First-principles data

NiCuAl (space group No. 164)
functional: r2SCAN
ΔEf: -0.4 eV atom⁻¹

ordered GaSn0.5Ge0.5S3 (space group No. 43)
functional: r²SCAN+rVV10
ΔEf: -0.6 eV atom⁻¹

Fe3Co3Ga2 (space group No. 47)
functional: OFR2
ΔEf: -0.2 eV atom⁻¹

TiTa2O6 (space group P42/mnm)
functional: r2SCAN
ΔEf: -3.1 eV atom⁻¹

BaAu5 (space group No. 191)
functional: r2SCAN
ΔEf: -0.5 eV atom⁻¹

Ca3Zn (space group Cmcm)
functional: r2SCAN
ΔEf: -0.1 eV atom⁻¹

Ge2Se3 (space group No. 14)
functional: r²SCAN+rVV10
ΔEf: -0.2 eV atom⁻¹

Fe5Al4Si (space group No. 123), no spin
functional: r2SCAN
ΔEf: -0.1 eV atom⁻¹

BaLaF5 (space group No. 11)
functional: r²SCAN+rVV10
ΔEf: -4.4 eV atom⁻¹

MoRhP (space group No. 62)
functional: r2SCAN
ΔEf: -0.6 eV atom⁻¹

Mn7Fe (space group No. 229)
functional: r2SCAN
ΔEf: 0.1 eV atom⁻¹

CrWSe4 (space group P-6m2)
functional: r²SCAN+rVV10
ΔEf: -0.6 eV atom⁻¹